With HSE06-D3(BJ) on r²SCAN+rVV10 geometries, we obtain for a bilayer of α-In2Se3-type In2S3 (fourfold side up) on α-In2Se3-type In2S3 (fourfold side down) midway between AbBcA BaCcB and AbBcA CbAaC stacking (-2% in-plane biaxial strain, sites labeled bottom to top, uppercase for anions and lowercase for cations) (remark: not checked against measurements; a layer's own planes slip at some shifts, so it may keep its form only by symmetry; sensitive to the layer spacing, which this method didn't relax) a ΔE vs. AbBcA BaCcB stacking of 26.22 meV per unit cell.

Calculations on a bilayer of α-In2Se3-type Al2Se3 (fourfold side up) on α-In2Se3-type Al2Se3 (fourfold side down) in AbBcA AcBbA stacking (stacking listed bottom to top, anions in uppercase) with r²SCAN+rVV10 (remark: not checked against measurements) yield a ΔE vs. AbBcA BaCcB stacking of 68.39 meV per unit cell and an interlayer spacing d (between the facing atomic planes) of 3.937 Å.